{"formula": "MgGaF5", "sg": "P-1", "xc": "PBEsol", "remark": "doubtful", "hole effective mass (harmonic mean over directions) [m_e]": 3.540, "Poisson's ratio from the Hill-averaged bulk and shear moduli": 0.180}
{"formula": "AgAlTe2", "sg": "I-42d", "case": "-1.5% biaxial strain in the (100) plane", "xc": "PBEsol", "hole effective mass (harmonic mean over directions) [m_e]": 0.235, "ΔE vs. the undeformed cell [meV/atom]": 2.404, "mean biaxial stress (tension positive) [GPa]": -0.822}
{"formula": "PbMgSe2", "sg": "#59", "xc": "rev-vdW-DF2", "hole effective mass (harmonic mean over directions) [m_e]": 0.217, "Hill shear modulus [GPa]": 10.76, "modulus of elasticity (Hill average) [GPa]": 28.07, "Poisson's ratio from the Hill-averaged bulk and shear moduli": 0.305}
{"formula": "Mg2Zn3Se4Te", "sg": "#44", "xc": "LDA", "hole effective mass (harmonic mean over directions) [m_e]": 0.644}
{"formula": "C16H11ClO", "sg": "#1", "case": "ε_biax = -1% in the (001) plane", "xc": "r²SCAN+D3(BJ)-ATM", "hole effective mass (harmonic mean over directions) [m_e]": 2.571}
{"formula": "Ta2MoO8", "sg": "#35", "xc": "PBEsol+U", "hole effective mass (harmonic mean over directions) [m_e]": 2.293}
{"formula": "Mg3Cd3S4Se2", "sg": "#156", "case": "ε_biax = -1.5% in the (0001) plane", "xc": "r2SCAN", "hole effective mass (harmonic mean over directions) [m_e]": 0.515, "ΔE vs. the undeformed cell [meV/atom]": 3.552, "mean biaxial stress (tension positive) [GPa]": -1.424}
{"formula": "Ag2ZnGeSSe3", "sg": "#8", "xc": "r2SCAN", "hole effective mass (harmonic mean over directions) [m_e]": 0.192}
{"formula": "ordered Sc0.2Al0.8N", "sg": "#71", "case": "ε_biax = -3.6% in the (001) plane", "xc": "r2SCAN", "hole effective mass (harmonic mean over directions) [m_e]": 0.562, "median ħω of optical transitions [eV]": 9.538, "mean biaxial stress (tension positive) [GPa]": -25.90}
{"formula": "C10H2F2O2S2", "sg": "#15", "xc": "rVV10", "remark": "doubtful", "hole effective mass (harmonic mean over directions) [m_e]": 5.653}
{"formula": "MgHg2Zn2Se5", "sg": "#160", "xc": "MS0", "remark": "doubtful: the gap is so narrow that the bands may be inverted", "hole effective mass (harmonic mean over directions) [m_e]": 0.119}
{"formula": "wurtzite GaP", "sg": "P63mc", "case": "+4.5% shear strain between [1-100] and [0001]", "xc": "GLLB-SC", "hole effective mass (harmonic mean over directions) [m_e]": 0.309, "observed": "unstrained GaP (F-43m): hole mass = 0.6 m_e (single value)"}
{"formula": "MgCdZn2Te4", "sg": "#156", "xc": "r2SCAN", "hole effective mass (harmonic mean over directions) [m_e]": 0.321}
{"formula": "AgBC4N4 (silver tetracyanoborate)", "sg": "#215", "xc": "vdW-DF-cx", "remark": "doubtful", "hole effective mass (harmonic mean over directions) [m_e]": 3.760}
{"formula": "ZrGeO4 (zirconium orthogermanate)", "sg": "#65", "xc": "LDA", "hole effective mass (harmonic mean over directions) [m_e]": 1.659}
{"formula": "MgCdBe2Se4", "sg": "P3m1", "xc": "WC", "hole effective mass (harmonic mean over directions) [m_e]": 0.400}
{"formula": "LaYTa2O8", "sg": "#5", "case": "+2% biaxial strain parallel to (001), zero out-of-plane strain", "xc": "PBEsol", "hole effective mass (harmonic mean over directions) [m_e]": 1.983, "ΔE vs. the undeformed cell [meV/atom]": 9.274, "mean biaxial stress (tension positive) [GPa]": 5.856}
{"formula": "C10H8N6", "sg": "#14", "xc": "r²SCAN+D4", "hole effective mass (harmonic mean over directions) [m_e]": 3.335}
{"formula": "LiSb3O4Br2", "sg": "Amm2", "case": "+1% biaxial strain in the (100) plane", "xc": "r²SCAN+D4+SOC", "hole effective mass (harmonic mean over directions) [m_e]": 0.893, "ΔE vs. the undeformed cell [meV/atom]": 1.456, "mean biaxial stress (tension positive) [GPa]": 1.315}
{"formula": "LiNbO3-type zinc metagermanate", "xc": "PBEsol", "hole effective mass (harmonic mean over directions) [m_e]": 2.504}
{"formula": "ScTlF6", "sg": "#148", "case": "same cell size and shape as InTlF6", "xc": "r2SCAN", "remark": "doubtful", "hole effective mass (harmonic mean over directions) [m_e]": 5.636}
{"formula": "C4H6", "sg": "#12", "case": "-2.25% biaxial strain parallel to (001), zero out-of-plane strain", "xc": "SCC-DFTB+LJ (tight binding)", "hole effective mass (harmonic mean over directions) [m_e]": 1.880}
{"formula": "C6H9N3S2", "sg": "P21", "case": "-1.5% biaxial strain in the (001) plane", "xc": "LDA", "remark": "doubtful", "hole effective mass (harmonic mean over directions) [m_e]": 3.354}
{"formula": "chalcopyrite CuAlS2", "sg": "I-42d", "case": "-1% biaxial strain in the (001) plane", "xc": "r2SCAN", "hole effective mass (harmonic mean over directions) [m_e]": 0.869, "ΔE vs. the undeformed cell [meV/atom]": 1.248, "mean biaxial stress (tension positive) [GPa]": -1.023, "observed": "unstrained CuAlS2 (I-42d): hole mass = 1.1 m_e (single crystal, heavy holes, topmost valence band V1, from exciton translation mass 1.0-1.3, exciton reflectivity analysis)"}
{"formula": "BiInCl6", "sg": "#148", "xc": "PBEsol", "remark": "doubtful", "hole effective mass (harmonic mean over directions) [m_e]": 1.521}
{"formula": "ordered RbTe0.75Se0.25", "sg": "#6", "case": "ε_biax = -3% in the (001) plane", "xc": "GLLB-SC", "hole effective mass (harmonic mean over directions) [m_e]": 0.760}
{"formula": "ZnInGeN3", "sg": "#9", "xc": "PBEsol", "hole effective mass (harmonic mean over directions) [m_e]": 0.300}
{"formula": "TeSe3O", "sg": "#1", "xc": "mTASK", "hole effective mass (harmonic mean over directions) [m_e]": 0.826}
{"formula": "YAlCO", "sg": "#166", "case": "-1.6% uniaxial deformation along [11-20]", "xc": "vdW-DF-C09", "hole effective mass (harmonic mean over directions) [m_e]": 0.422}
{"formula": "Cd4GeSiO8", "sg": "#10", "case": "ε_biax = +2.4% in the (010) plane", "xc": "MGGAC", "hole effective mass (harmonic mean over directions) [m_e]": 1.672}
{"formula": "C16H20S2", "sg": "#2", "xc": "r²SCAN+D3(BJ)", "remark": "doubtful", "hole effective mass (harmonic mean over directions) [m_e]": 3.170}
{"formula": "6H-ZnS", "sg": "P63mc", "xc": "PBEsol", "hole effective mass (harmonic mean over directions) [m_e]": 0.388, "observed": "ZnS (phase not stated): hole mass = 0.59 m_e"}